Simulation summary

We ran r2SCAN meta-GGA on Y2Au6In intermetallic in C2/m and found that its bare intraband plasma frequency ħω_p is 4.23 eV, its lowest unscreened intraband plasma energy over electric-field directions is 3.34 eV, its lowest bulk plasmon energy is 11.23 eV, its plasmonic figure of merit −ε′/ε″ at 633 nm is 0.42, its solar-weighted absorptance of an optically thick sample is 37 % and its luminous transmittance of a 10 nm thick film is 29 %. We ran r2SCAN meta-GGA on Y3C2Sb in P6_3/mmc and found that its bare intraband plasma frequency ħω_p is 4.11 eV, its lowest unscreened intraband plasma energy over electric-field directions is 0.98 eV, its lowest bulk plasmon energy is 13.89 eV, its solar-weighted absorptance of an optically thick sample is 52 %, its luminous transmittance of a 10 nm thick film is 38 % and its spectral width of the hyperbolic regime is 0.23 eV.